Simulation summary

- Cd2SeTe in R-3m: PBE volume 26.2 Å³/atom
- ZnCuO2 in P4mm: rev-vdW-DF2 volume 12.1 Å³/atom